Calculated properties

| Formula | Symmetry | System | Theory | Remark | Result |
|---|---|---|---|---|---|
| KRbSn2SO2 | C2/m | - | SCAN | - | effective mass of electrons 0.16 m_0 |
| Zn2SiO4 | I-42d | Mo substituting for Zn, 1 in 16 | r2SCAN+rVV10 | - | total spin magnetic moment of the cell 4 μ_B; maximum site-projected spin moment 2.343 μ_B |
| V4MoMn5(101) surface | P4/mmm | film 11.2 angstroms in thickness | DFT-HSE06 | - | calculated band gap 0.00 eV |
| molybdenum(III) bromide | Pmmn | v_Br (q = 0) center (site 3 of 4), 32-atom supercell | rVV10 | - | mean radial displacement of the defect's first coordination shell (positive outward) -0.028 Å; largest displacement of a host atom 0.242 Å |
| A15 trimolybdenum silicide | Pm-3n | Ir_Mo center, substituted fraction x = 1/24 | r2SCAN+D3(BJ)-ATM | - | substitution energy E_sub 0.93 eV |
| SrPd2Sb | Pnma | (100) surface, 7.8 Å film | DFT-r2SCAN | - | vacuum work function 4.24 eV |
| CaY8 | I4/mmm | (110) surface, 15.0 Å film | DFT (LDA) | - | vacuum work function 2.21 eV |
| chalcopyrite CGSe | - | Ta_Ga center, substituted fraction x = 1/10 | SevenNet-0 (machine-learned potential) | - | substitution energy E_sub 1.14 eV |
| orthorhombic MgSiN2 | Pna21 | Rh substituting for Mg, 1 in 8 | DFT (LDA) | doubtful: it includes the strain energy of another functional's geometry | substitution energy E_sub 5.21 eV |
| ordered In0.4Al0.6P0.6Sb0.4 | R3m | - | PET-OMAD-S (machine-learned potential) | - | elastic stiffness c44 24.86 GPa; VRH Poisson's ratio 0.307; empirically predicted hardness HV 4.053 GPa; speed of sound (longitudinal, polycrystalline) 4.792 km s⁻¹; polycrystalline shear wave velocity 2.527 km s⁻¹; Debye characteristic temperature from elastic data 285.6 K |
| Ta4Mo2ZnGa3 | Amm2 | - | SG4 | - | E_form -0.20 eV/atom |
| RhCo3 | P6_3/mmc | Rh_Co (q = 0) center, 24-atom supercell, Co-rich conditions | DFT-r2SCAN | - | defect formation enthalpy ΔHf 0.21 eV |
| germanium(II) telluride | P3m1 | two-dimensional crystal, 1-layer-thick film | rVV10 | doubtful | ionization energy 5.44 eV |
| La2AgAl7 | P-4m2 | - | DFT-HSE06 | - | N(E) within ~0.4 eV of EF 0.280 states/eV per atom |
| Ti4IrCo | P4/mmm | (101) surface, 11.5 Å film | DFT-r2SCAN | - | vacuum work function 3.19 eV |
| FeTi2Si2 | P4/mbm | - | DFT-PBEsol | - | cell volume per atom 13.5 Å^3/atom |
| Hf2Zr2Nb3N7 | C2/m | (001) surface, 14.0 Å film | DFT-r2SCAN | - | vacuum work function 2.60 eV |
| MnFeGe(010) surface | Pmmn | film 7.5 angstroms in thickness | mBEEF | - | vacuum work function 4.52 eV |
| Sr2Ir3AgSn4 | P-4m2 | v_Sn (q = 0) center (site 2 of 3), 30-atom supercell | DFT-HSE06 | - | N(E) within ~0.4 eV of EF 0.503 states/eV per atom |
| D022 VPt3 | I4/mmm | Cd substituting for V, 1 in 8 | DFT-r2SCAN | doubtful | unit cell dimension a 3.877 Å; c-axis lattice parameter 7.926 Å; average of the 12 shortest interatomic distances from the doping site 2.826 Å; per-atom volume change ΔV/V0 1.172 % |
| HfTi2C2N(110) surface | I4mm | film 4.4 angstroms in thickness | DFT-r2SCAN | - | average nearest-neighbor distance 2.100 Å; slab thickness between the outermost nuclei 2.243 Å; shortest interatomic contact 2.010 Å |
| Ba2AgCu | R3m | (11-20) surface, 9.2 Å film | DFT-r2SCAN | - | surface energy σ 0.51 J/m2 |
| W2MoSe2Te4 | P3m1 | neutral Te vacancy (site 1 of 4), 36-atom cell, from the pure elements | PET-OMAD-S (machine-learned potential) | doubtful: it includes the strain energy of another functional's geometry | defect formation enthalpy ΔHf 2.66 eV |
| Mo2P3 | P-6m2 | - | DFT-PBEsol | - | N(E) within ~0.4 eV of EF 0.222 states/eV per atom |